Simulation summary

Compound  Space group  Case  Theory  Calculated gap between filled and empty levels [eV]
Ga6PSb5  No. 1  neutral Sb vacancy (V_Sb) (site 3 of 5), supercell of 24 atoms  PBE+D3(BJ)  0.000
AlGaSb2  No. 160  substitutional Zn on the Al site (Zn_Al), +2.4% (0001) biaxial strain ({111} of the parent cubic lattice), 1 out of 7 replaced  AM05  0.000